DFT results

formula	space group	system	method	result
Sc<sub>4</sub>HfN<sub>5</sub> (scandium hafnium nitride)	R-3m, #166	-	r2SCAN	E<sub>f</sub> -2.17 eV atom⁻¹
intermetallic CaAcPt<sub>4</sub>	F-43m, #216	-	r2SCAN	V/N 19.9 Å³ per atom
AgCd<sub>2</sub>AlTe<sub>4</sub> (silver cadmium aluminum telluride)	I-4, #82	(100) surface plane	r2SCAN	surface energy per unit area 0.44 J/m^2
Bi<sub>4</sub>SeS<sub>2</sub>	R-3m, #166	-	r2SCAN+rVV10	thermal-conductivity-weighted median phonon mean free path at room temperature from r2SCAN BTE calculations 16.1 nm; four-phonon scattering fraction for heat-carrying modes at room temperature from the Boltzmann transport equation with r2SCAN 14.2 %